formula & symmetry & system & method & remark & result \\
\hline
a polycrystalline hcp Ru interconnect line with a 1 nm nonconducting liner & - & trench twice as deep as wide, 295 K, diffuse walls, grain length a third of the conductor's width & PBEsol + a Boltzmann-Landauer line model & not checked against measurements; some of the line model's inputs missed their lab checks; the grain boundaries' resistance may not be converged & resistance per length, 12 nm wide trench 1350 Ω/μm \\
gaseous MgH(vinyl) & - & name: hydrido(vinyl)magnesium & binary-encounter-Bethe (BEB) theory on Hartree-Fock orbitals with an ωB97M-V threshold & not checked against measurements & ⟨σ_ion v⟩ for Maxwellian electrons at kT_e = 2 eV 4.4e-16 m³/s; ⟨σ_ion v⟩ for Maxwellian electrons at kT_e = 3 eV 3.1e-15 m³/s; ⟨σ_ion v⟩ for Maxwellian electrons at kT_e = 5 eV 1.7e-14 m³/s; ⟨σ_ion v⟩ for Maxwellian electrons at kT_e = 10 eV 7.4e-14 m³/s \\
dissociation of adsorbed CNH to adsorbed NH and C on the Si termination of IrSi(011) (cell with b < a < c) & - & - & RPBE//rev-vdW-DF2 & - & intrinsic activation energy of the surface step, from the adsorbed reactant 2.34 eV \\
isolated neutral C–In atom pair & - & lowest-energy electronic solution found, vs. two non-interacting atoms & scalar-relativistic ωB97M-V & not checked against measurements & E_int at R = 1.6 Å 1.544 eV; E_int at R = 1.8 Å -1.403 eV; E_int at R = 2 Å -2.524 eV \\
the gas-phase protolysis SiH(CH3)3 + N2H4 → SiH(CH3)2(NHNH2) + CH4 & - & - & PW6B95-D3(BJ)//ωB97X-D3(BJ) & - & enthalpy change of the reaction at 298 K -59.7 kJ mol⁻¹ \\
TiCl4 on 4H-polytype SiC(000-1) whose top C atoms each carry one H & - & undissociated, 1.02 molecules/nm² & r2SCAN+rVV10 & not checked against measurements; the gap nearly closes, so it's sensitive to the cell and method & adsorption energy E_ads (negative = exothermic) -0.39 eV \\
monoclinic HfO2 & P21/c & interstitial Au, charge +2, spin 1/2, about Ci symmetry, nucleus: O with 3 Hf at 2.02 to 2.12 Å, 4.69 Å from the atom with the most spin, mean of 2 alike & HSE06 & this charge is never the stable one & isotropic part of the ¹⁷O hyperfine tensor -1.63 MHz; ¹⁷O dipolar hyperfine coupling T (A∥ = a_iso + 2T) -0.88 MHz; e²qQ/h for ¹⁷O -0.85 MHz; electric field gradient asymmetry parameter 0.64; net spin within the atom's Voronoi cell 0.005 electrons; p-orbital spin population in the atom's PAW sphere 0.004 electrons \\
corundum (Al2O3) & - & C_{Al} center, charge +1, C3 symmetry, local vibrational mode: the 2nd highest of 2, mostly of atoms other than the defect's C & PBEsol at r2SCAN's lattice & its lab check passed, but had no case like this & harmonic wavenumber ν̃ 1030 cm⁻¹ \\
amorphous mixed oxide of indium, gallium and zinc in the atomic proportions 1:3:2 & - & Ga atom (neighbours O at 1.82, 1.86, 1.89 and 2.00 Å; nearest metal Ga at 2.84 Å; 1.82 Å from the defect) at an O vacancy (charge +1; the missing O was bonded to 2 Ga and 1 Zn; nearest metals Ga at 1.7 Å, Ga at 1.8 Å, Zn at 2.0 Å, Ga at 2.7 Å and Zn at 3.4 Å) & r2SCAN & not checked against measurements; a learned potential made the glass; this method's Ga and In couplings were 30 to 70% too small in two measured radicals; the isotropic part lacks core polarization; this form is never the stable one in HSE06 & isotropic hyperfine coupling a_iso of gallium-69 73.7 MHz; principal value of A(⁶⁹Ga) with the smallest magnitude 61.9 MHz; intermediate-magnitude ⁶⁹Ga A-tensor principal component 64.5 MHz; largest-magnitude principal value of the ⁶⁹Ga hyperfine tensor 94.8 MHz \\
N at a subsurface interstitial site of W(110) & - & 3 N* per cell, areal density 5.3 nm⁻², weakest-binding one moved to its minimum-energy site in the first 2.15 Å under the surface, other N* staying adsorbed & RPBE on rescaled rev-vdW-DF2 geometries & the same calculation in rev-vdW-DF2 missed its lab check on pure metals & energy relative to the adsorbed state N* 2.02 eV \\
Ni-Al compound NiAl & Pm-3m & isolated 3.06 nm thick (111) slab, thickness 37 atomic layers, two Al-terminated surfaces, T = 300 K, I ∥ [10-1], resolved by atomic-sphere weights & r2SCAN & - & relative contribution of atomic layer 13 from the top (aluminum) to the ballistic conductance 0.5 %; relative contribution of atomic layer 14 from the top (nickel) to the ballistic conductance 5.1 %; relative contribution of atomic layer 15 from the top (aluminum) to the ballistic conductance 0.5 %; relative contribution of atomic layer 16 from the top (nickel) to the ballistic conductance 4.9 %; relative contribution of atomic layer 17 from the top (aluminum) to the ballistic conductance 0.5 %; relative contribution of atomic layer 18 from the top (nickel) to the ballistic conductance 5.4 % \\
a single Al adatom on Ti(0001) & - & - & r2SCAN+rVV10 & this method missed its lab check on metal adatoms & E_ads (vs. isolated atom, negative = bound) -3.688 eV \\
gaseous TiF2(NH2) & - & name: amidodifluorotitanium & PBE0-D3(BJ)//ωB97X-D3(BJ) & not checked against measurements & vertical ionization energy 8.41 eV; adiabatic IP 8.12 eV; vertical electron affinity 0.24 eV \\
a-In-Ga-O (cation ratio In:Ga = 1:1) & - & In atom (bonded to 5 O; 3.76 Å from the defect) at an O vacancy (charge 0; the missing O was bonded to 1 In and 2 Ga; nearest metals Ga at 1.4 Å, Ga at 1.6 Å, In at 2.6 Å, In at 3.8 Å and In at 3.9 Å) & HSE06 on r2SCAN geometries & such values missed their lab check, which had only other elements; a learned potential made the glass; the sign means little, as η is near 1 & ¹¹⁵In NQCC (C_Q) 178 MHz \\
Si & - & B_{Si}–Fe_{i}, charge +1, spin 2, about Cs symmetry, nucleus: Si with 1 B at 2.17 Å, 3 Si at 2.37 to 2.47 Å and 1 Fe at 2.54 Å, 2.54 Å from the atom with the most spin, mean of 2 alike & PBEsol on HSE06 geometries & - & net spin within the atom's Voronoi cell 0.042 electrons \\
gaseous Zn(C10H20N3S2)2 (C10H20N3S2 has SMILES CCN(CC)C(=S)N=C([S-])N(CC)CC) & - & from the crystal with space group P21/c, 4 formula units per primitive cell & rev-vdW-DF2 & - & electric dipole moment 2.81 D; average Zn-S bond distance 2.326 Å \\
Au single atom on a free-standing 1H-TaS2 monolayer with a single O-for-S substitution in the top S layer & - & landing site for approach from below & rev-vdW-DF2 & - & atoms-in-molecules (AIM) charge on Au 0.22 e; Hirshfeld spin moment of Au 0.00 μB; net spin magnetization 0 μB; shortest Au–S interatomic distance 2.46 Å; shortest Au–Ta interatomic distance 2.96 Å \\
gaseous CoF2(NH2) & - & name: amidodifluorocobalt & r2SCAN-D4//ωB97X-D3(BJ) & not checked against measurements; a structure keeps a stray imaginary mode & adiabatic electron affinity (AEA) 2.25 eV \\
bilayer of PtSSe (S-Pt-Se from the bottom) on H-MoTe2 in AbA BcA stacking & - & site order bottom to top, uppercase = anion, coherently strained layers & r2SCAN+rVV10 & not checked against measurements & vacuum-aligned VBM at K (upper-side vacuum) -4.844 eV; share of the VBM partial charge density in layer 1 from the bottom 100 %; share of the VBM partial charge density in layer 2 from the bottom 0.00 %; E_C − E_vac,top at 0.77 of the Γ→K path -4.173 eV; CBM weight on layer 1 from the bottom 9 %; CBM weight on layer 2 from the bottom 91 % \\
amorphous InGaZnO4 & - & Zn atom (bonded to 4 O; 3.34 Å from the defect) at an O vacancy holding one H (charge +1; as H on metal; the missing O was bonded to 3 In and 1 Zn; nearest metals Zn at 1.8 Å, In at 2.2 Å, In at 2.3 Å, In at 2.5 Å and Zn at 3.0 Å) & LAK on r2SCAN geometries & such values missed their lab check; a learned potential made the glass & ⁶⁷Zn quadrupolar coupling constant C_Q -13.8 MHz \\
β-Si3N4(0001) surface with 6.0 OH and 6.0 NH groups per nm² & - & etch step (*N)2(*NH)SiF + HF(g) + H2O(g) → (*N)(*NH)SiF2 + *NH + H2O(g) (HF breaking the Si-N back bond (to *N), with H2O as the proton's relay), 1.50 nm² supercell & transition-state theory on ωB97M-V//r2SCAN+rVV10 with a CCSD(T) cluster correction & r2SCAN+rVV10 missed its lab check on barriers; the surface is metastable, as it has a lower form & lg(k/s⁻¹) at 25 °C, reactant already adsorbed -12.1; lg(k/s⁻¹) at 250 °C, reactant already adsorbed -2.1; lg(k/s⁻¹) at 600 °C, reactant already adsorbed 3.1 \\
Ge–Si oxidation by HO2⁻(aq) in SiGe modeled as the Ge(OH)3-SiH3 cluster & - & 3 additional explicit water molecules, 1 M etchant, stepwise oxidation, alternative to the lowest pathway found & ωB97M-V/SMD//B3LYP-D4 & this method missed its lab check; ωB97M-V's barriers for Ge and SiGe are far above those from measured etch rates & Gibbs free energy barrier at 25 °C (largest rise from the reactants or any preceding minimum) 82.2 kJ mol⁻¹ \\
gas-phase dissociative electron attachment e⁻ + Nb(NtBu)F2 → Nb(NtBu)F + F⁻ & - & - & r2SCAN-D4//ωB97X-D3(BJ) & not checked against measurements & 0 K thermochemical limit for the reaction 3.16 eV \\
clean TiN(100) & - & tetrakis(dimethylamido)molybdenum adsorbed on a full inhibitor layer of bis(dimethylamino)dimethylsilane (bound by SiMe2(NMe2)2 → SiC4H12N* + C2H6N*; 1.1 per nm²), less one molecule per cell,, surface cell area 1.78 nm² & transition-state theory on r2SCAN+rVV10 & not checked against measurements; with estimated vibrations & Arrhenius E_a for molecular desorption at 250 °C 3.20 eV; log10 of the attempt frequency for molecular desorption in s⁻¹ at 250 °C 23.7; log10 k_des (k_des in s⁻¹) for desorption of the intact molecule at 150 °C -14.4; log10 k_des (k_des in s⁻¹) for desorption of the intact molecule at 250 °C -7.1; log10 k_des (k_des in s⁻¹) for desorption of the intact molecule at 350 °C -2.2 \\